Calculated properties

A Ge atom occupying an As lattice site in Nb₆AlAs (#200) (1 out of 4) was studied in GGA-PBEsol, where its substitution energy equals 0.34 eV.

Within GGA-PBE, a TaRu₃(111) slab (#221) (t_film = 8.9 Å) is found to have an electronic DOS in a window of about ±0.2 eV centered on the Fermi energy of 1.032 states/eV per atom.